Simulation summary

Formula & Case & Functional & Remark & Etch product desorption energy [eV] \\
\hline
CuCl2(001) & reaction Cu(C2H5)* + Cl* → Cu vacancy + CuCl(C2H5)(g) at a top Cu atom (originally bonded to 4 Cl), 1.67 nm² cell & HSE06-D3(BJ)//r2SCAN+rVV10 & not checked against measurements; a lower magnetic state may exist; a state may be metastable; an electron also moves, which the equation doesn't show; its electronic state is in doubt & 3.10 \\
β-ZrF$_{4}$ (100) surface & reaction Zr(OCH3)4* → Zr vacancy + Zr(OCH3)4(g) at a top Zr atom (originally bonded to 6 F), 1.54 nm² cell & HSE06-D3(BJ)//r2SCAN+rVV10 & not checked against measurements; a state may be metastable & 3.72 \\